DFT results

AcZn (Pm-3m, no. 221), (210) face / r2SCAN / WF: 3.09 eV
Hg3BeTe4 (I-42m) / HSE06 / computed band gap E$_{g}$: 0.86 eV
InO$_{6}$Y$_{3}$ (R-3, no. 148), neutral missing oxygen atom, O-rich chemical potentials / HSE06 / defect formation enthalpy ΔH$_{f}$: 5.39 eV
AlLaPr (P6$_{3}$/mmc, no. 194) / r2SCAN / average volume per atom: 30.3 Å³ per atom
ZnAlPS (Pca21) / the study of doping limits (r²SCAN, against HSE06's band edges) / E$_{F}$ − E$_{V}$ at the p-type doping limit: 0.88 eV / n-type doping limit below the conduction band minimum: 0.979 eV
ScAl16Sb15O48 (R3) / optB86b-vdW / computed band gap E$_{g}$: 2.67 eV
Ga$_{2}$Mg$_{7}$Pd$_{2}$ (C2/m, no. 12) / r2SCAN / bulk modulus B: 66 GPa
HfLaO$_{6}$Sb (P312, no. 149), (0001) face / r2SCAN (remark: with the H2O split) / energy of adsorption of H$_{2}$O at a metal or metalloid ion site: -1.78 eV / cation-site adsorption energy of H$_{2}$O relative to that of NH$_{3}$: -0.69 eV
orthorhombic Bi$_{2}$Se$_{3}$, neutral missing selenium atom, Se-rich chemical potentials / r²SCAN+D4 / defect formation enthalpy ΔH$_{f}$: 1.81 eV
LuMoO4 (P-1) / r2SCAN / bulk modulus B: 112 GPa
Ag$_{6}$InSr$_{2}$ (P-3m1, no. 164), compare: mixture / LDA against the same mixture relaxed again / E(compound) − E(competing-phase mixture) in DFT-LDA: 41 meV/atom
Ba2SiTe4 (P21/m) / HSE06+D3 / computed direct band gap: 1.71 eV / bandgap calculated with spin–orbit coupling (SOC): 1.49 eV / density: 5.54 g/cm³ / energy relative to competing phases: 17 meV/atom [expt.: density 5.22 g/cm³ (monoclinic)]